Compound & Case & Functional & Scissile O–H bond distance [Å] & Mayer bond order of the O–H bond broken in the reaction & Rhodium–oxygen distance for the bond that the reaction forms [Å] & MBO(Rh–O) for the bond formed during the reaction & Rhodium–hydrogen distance for the bond that the reaction forms [Å] & MBO(Rh–H) for the bond formed during the reaction \\
\hline
encounter complex of Rh(CH2CHCH2)(CO) and CH3OH en route to the oxidative-addition product RhH(CH2CHCH2)(CH3O)(CO) in the gas phase & singlet spin state & ωB97X-D3(BJ) & 0.96 & 0.95 & 2.21 & 0.20 & 2.66 & 0.00 \\